Computed values

* AgCd5 (P-6m2, hexagonal): PET-OMAD-S (machine-learned potential) elastic stiffness coefficient c44 14.22 GPa, Poisson's ratio (Hill) 0.408, speed of sound (longitudinal, polycrystalline) 2.958 km/s, transverse acoustic velocity vT in polycrystalline form 1.167 km/s, elastic Debye temperature θD 145.8 K
* CrW3Sb8 (P422): HSE06 (remark: not the ground state; doubtful) formation energy per atom 0.23 eV atom⁻¹
* CuO2Sr (Cmcm, orthorhombic): SG4 DOS within ~0.2 eV of EF 0.173 states/eV per atom
* AsLaRh (I41md, tetragonal), ε_biax = -2.25% in the (001) plane: r²SCAN lowest optical-branch frequency at the BZ center (negative for an imaginary mode) 70.67 cm⁻¹